{"compound": "PdSiTe", "space_group": "Pca21, No. 29", "system": "biaxially strained by +3% in the (100) plane, cell otherwise fixed", "method": "r²SCAN", "remark": "doubtful: the average over energy may be far from the value at the Fermi level itself, and can even change the other way", "electronic density of states near the Fermi level (within about 0.4 eV) [states/eV per atom]": 0.211}
{"compound": "Nb3HfSi2Sn2", "space_group": "P-6m2, No. 187", "method": "PBEsol", "electronic density of states near the Fermi level (within about 0.4 eV) [states/eV per atom]": 0.482}